First-principles data

At the HSE06 level, a neutral Ge interstitial in La2Au3Al4Ge [P-4m2] (30-atom cell, from the pure elements) (remark: doubtful: it includes the strain energy of another functional's geometry) shows a formation energy of 2.3 eV.
At the PET-OMat-S (machine-learned potential) level, Sr6S5Se [C2/m] shows a cell volume per atom of 28 Å^3/atom.
According to PBEsol, a (11-20) slab of AgCoRu$_{2}$ [P3m1] (5.4 Å film) (remark: doubtful) has an E$_{surf}$ of 2.6 J/m^2.
At the LDA level, the neutral point defect V$_\text{O}$ (site 1 of 3) in NiO$_{5}$Se$_{2}$ [C2/c] (32-atom cell, from the pure elements) (remark: doubtful: it includes the strain energy of another functional's geometry) shows a formation energy of 1.7 eV.
According to vdW-DF2, S$_{2}$SbSnY$_{4}$ [P2/m] has a density of states within about 0.4 eV of the Fermi energy of 0.364 states/eV per atom.
According to r²SCAN, La2Sc2Ge2N [I4/mmm] (remark: doubtful: the average over energy may be far from the value at the Fermi level itself, and can even change the other way) has a density of states within about 0.4 eV of the Fermi energy of 0.629 states/eV per atom.
At the PBEsol level, the point defect Ga$_\text{Zn}$ in Al$_{2}$LaPd$_{4}$Zn [R-3m] (1 in 4) shows a substitution energy of -0.2 eV.
At the r2SCAN+D3(BJ) level, a nanosheet of Mo$_{2}$Se$_{5}$TeV [Cm] (2 layers) (remark: doubtful) shows a WF of 5.5 eV.
At the PBEsol level, the neutral point defect Ni$_\text{i}$ in Ge$_{3}$Ni$_{5}$ [P6$_{3}$/mcm] (32-atom cell) shows a density of states within about 0.4 eV of the Fermi energy of 0.459 states/eV per atom.
At the PBEsol level, substitutional vanadium on the Ta site in C$_{2}$HfTa [R-3m] (1 in 7) shows a substitution energy of 0.9 eV.
According to LDA, Pb substituting for Sb in Cs3SbTe3 [R3m] (1 in 4) (remark: doubtful: it includes the strain energy of another functional's geometry) has a substitution energy of 0.5 eV.
According to SevenNet-l3i5 (machine-learned potential), the neutral point defect Ni$_\text{Ag}$ in AgAl$_{5}$Ni$_{4}$ [P4/mmm] (40-atom cell, from the pure elements) has a formation energy of -0.4 eV.
At the PBEsol level, the point defect Cl$_\text{O}$ in BiO$_{2}$Y$_{2}$ [I4/mmm] (1 in 10) shows a substitution energy of 4.2 eV.
At the r2SCAN+D3(BJ)-ATM level, AsBaCuS$_{4}$ [I-4] shows an E$_{f}$ of -0.9 eV/atom.
According to PET-OMat-S (machine-learned potential), the point defect Te$_\text{Se}$ (site 4 of 5) in Mo$_{3}$S$_{3}$Se$_{5}$V [P3m1] (1 in 15) (remark: doubtful: it includes the strain energy of another functional's geometry) has a substitution energy of 0.7 eV.
According to r²SCAN, Ni$_{2}$PdPtSi$_{4}$ [Pm] has a B$_{0}$ of 181 GPa.
According to HSE06, AlCa$_{2}$Ir$_{2}$ [Immm] has a calculated energy gap of 0.0 eV.
According to r²SCAN, a (10-10) slab of Pd$_{6}$Sb$_{2}$Sn [P-62m] (12.9 Å film) has an E$_{surf}$ of 1.0 J/m^2.
At the PET-OMat-S (machine-learned potential) level, PSbSnSr$_{2}$ [Cm] shows a Voigt–Reuss–Hill shear modulus of 14.99 GPa, a VRH-averaged elastic modulus E of 39.07 GPa, a highest zone-center phonon frequency of the computed cell of 282.7 cm^-1, a Sr$_{2}$SnSb$_{2}$–Sr$_{2}$SnP$_{2}$ mixing energy (Cmc21 endmembers as reference) of 24.50 meV/atom, a polycrystalline Poisson's ratio ν (Hill average) of 0.303 and an isotropic aggregate V$_{P}$ of 3.374 km/s.
At the rev-vdW-DF2 level, BiGe$_{2}$O$_{6}$Ta [P1] shows an average nearest-neighbor distance ⟨d$_{NN}$⟩ of 2.033 Å and a mean separation ⟨d⟩ between tantalum and its 6 closest neighbors of 2.014 Å.
According to r2SCAN+D3(BJ)-ATM, the neutral point defect V$_\text{In}$ (site 2 of 2) in Al$_{2}$In$_{3}$N$_{5}$ [R-3m] (40-atom cell) has a cell spin magnetic moment of 3 μ_B and a largest on-site spin moment of 0.203 μ_B.
According to PBEsol, the neutral point defect V$_\text{Ga}$ in BFe$_{6}$Ga$_{2}$ [P31m] (27-atom cell) has a density of states within about 0.4 eV of the Fermi energy of 0.766 states/eV per atom, a spin polarisation near the Fermi level of -32.26 % and a largest on-site spin moment of 2.469 μ_B.
At the rVV10 level, the neutral point defect V$_\text{As}$ (4-fold site) in As$_{2}$FeO [Pmc2$_{1}$] (32-atom cell) (remark: doubtful: the moment doesn't fit the electron count, so bands are partly filled on this k-mesh) shows a cell spin magnetic moment of 0.535 μ_B and a largest on-site spin moment of 2.935 μ_B.
At the PBEsol level, Ag5Au3 [Pmm2] shows a cell volume per atom of 17 Å^3/atom.